Calculated properties

| Crystal | Symmetry | System | Method | Remark | Result |
|---|---|---|---|---|---|
| α-quartz SiO2 | P3221 | silicon–oxygen divacancy (Va_Si–Va_O), charge +1, spin 1/2, about C1 symmetry, nucleus: O with 1 O at 1.32 Å and 1 Si at 1.89 Å, 1.32 Å from the atom with the most spin | r2SCAN on HSE06 geometries | this charge is never the stable one; in a test radical the isotropic part was over 25% off the all-electron value | ¹⁷O A_iso -63.4 MHz; uniaxial hyperfine constant b of the oxygen-17 nucleus (A∥ = a + 2b) -73.6 MHz |
| monoclinic HfO2 | P21/c | vacant O site neighboring a Sn dopant on a Hf site (Va_O–Sn_Hf), charge +1, spin 1/2, on the O site with 3 Hf at a mean 2.08 Å, about C1 symmetry, nucleus: O with 4 Hf at 2.10 to 2.34 Å, 4.15 Å from the atom with the most spin | HSE | this charge is never the stable one | ¹⁷O A_iso -7.91 MHz; uniaxial hyperfine constant b of the oxygen-17 nucleus (A∥ = a + 2b) -2.20 MHz; ¹⁷O quadrupole coupling constant -1.12 MHz; EFG asymmetry parameter η 0.38; site spin magnetisation (Voronoi-cell integration) 0.029 electrons; l = 0 projected spin population in the atom's PAW sphere 0.001 electrons |